DFT results

According to r2SCAN + one-dimensional multiphonon theory with HSE06 coupling, Tc on Ge's site in diamond-cubic Ge (Fd-3m) (net spin 1 μB at charge 0 and 0 μB at charge -1) (remark: one charge would lose its carrier to a band; other routes probably dominate; such values missed their lab check badly, and real capture can be far faster) has a direct multiphonon capture cross-section at 300 K (hole capture at charge -1) of 7.9e-23 cm². According to DD-r2SCAN + one-dimensional multiphonon theory with HSE06 coupling, antisite Al on the N sublattice (AlN) in wurtzite aluminum nitride (P6<sub>3</sub>mc) (M<sub>tot</sub> = 2 μ_B at q = +2, M<sub>tot</sub> = 3 μ_B at q = +1) (remark: other routes probably dominate; such values missed their lab check badly, and real capture can be far faster) has a direct multiphonon capture cross-section at 300 K (electron capture at charge +2) of 6.3e-24 cm².